First-principles data

self-standing TiO2(100) film of 6 cationic layers derived from the bulk brookite structure, indexed with a = 9.2 Å, b = 5.4 Å, c = 5.1 Å, coverage of 1 H2O per 28 Å² on each surface by HSE06 on r²SCAN+rVV10 geometries (remark: not checked against measurements; sensitive to the arrangement of H; the k-mesh can miss a band edge) => IP (average of both sides) 8.25 eV, E_vac − E_CBM averaged over both faces 4.39 eV, calculated bandgap (counting any surface states) 3.9 eV
polar o-phase (Pca21) Hf0.5Zr0.5O2 (100) film with 4 layers of metal ions and vacuum on both sides, c-axis polarization, alternating hafnium and zirconium planes, uncovered surfaces by HSE06 on r²SCAN+rVV10 geometries (remark: not checked against measurements; it may have no barrier to the lower form; only metastable; the k-mesh can miss a band edge) => ionisation energy of the positively polarised face 8.27 eV, E_vac − E_VBM at the negative polar surface 8.32 eV, electron affinity of the positive polar surface 3.09 eV, EA (negative polar face) 3.13 eV, calculated bandgap (counting any surface states) 5.2 eV
a free-standing (100) film of 8 cation layers cut from tetragonal (P42/nmc) ZrO2, indexed on a 3.6 × 3.6 × 5.2 Å cell, at -1.5% biaxial strain, bare by HSE06 on r²SCAN+rVV10 geometries (remark: not checked against measurements; the film left that phase as it relaxed, and what it became depends on the search; the k-mesh can miss a band edge) => IP (average of both sides) 6.55 eV, E_vac − E_CBM averaged over both faces 1.59 eV, calculated bandgap (counting any surface states) 5.0 eV
vacuum-separated HfO2 (101) slab containing 5 cation planes and constructed from the tetragonal structure (space group P42/nmc), 3.6 × 3.6 × 5.2 Å cell setting, +1.5% equibiaxial strain, adsorbate-free by r²SCAN+rVV10 (remark: not checked against measurements; it may have no barrier to the lower form; only metastable; the k-mesh can miss a band edge) => IP (average of both sides) 7.14 eV, E_vac − E_CBM averaged over both faces 2.50 eV, calculated bandgap (counting any surface states) 4.6 eV
a free-standing (100) film of 6 cation layers cut from β (C2/m) Ga2O3, indexed on a 12.2 × 3.0 × 5.8 Å cell, in-plane lattice relaxed, with areas as cut, bare by one-shot HSE06 on r²SCAN+rVV10 orbitals and geometries (remark: this method missed its lab check; the k-mesh can miss a band edge) => mean bulk-based ionization potential (IP) of the top and bottom surfaces 8.21 eV